Computed values

DFT-r2SCAN gives a Ga atom (bonded to 4 O at 1.83 to 1.90 Å) in amorphous InGaZnO4 (cooled at 270 K/ps) (defect-free, quenched sample 5) (remark: such values missed their lab check; a learned potential made the glass) a quadrupole coupling C_Q of ⁷¹Ga of 21.4 MHz and a field-gradient asymmetry η of 0.86.